DFT results

Task: estimate the HSE06 on r2SCAN geometries result for an O atom (bonded to 2 In and 1 Zn; 2.98 Å from the defect) at interstitial H (charge +1; as a hydroxyl; nearest metals Zn at 2.4 Å, Zn at 2.4 Å, In at 2.7 Å, In at 2.7 Å and In at 2.7 Å) in amorphous InGaZnO4 with a low mass density of 5.24 g cm⁻³ (remark: such values missed their lab check; a learned potential made the glass).
Answer: ¹⁷O quadrupolar coupling constant C_Q 5.36 MHz